{"compound": "Al7BN8", "space_group": "Cm", "system": "boron-site scandium, ordered alloy", "method": "r²SCAN", "remark": "may be far off, from a poor partition", "Bader charge on Sc for defect charge state q = 0 [e]": 1.90}
{"compound": "ordered In0.5Al0.5P", "space_group": "P-4m2", "system": "indium-site scandium", "method": "r²SCAN", "Bader charge on Sc for defect charge state q = 0 [e]": 1.73}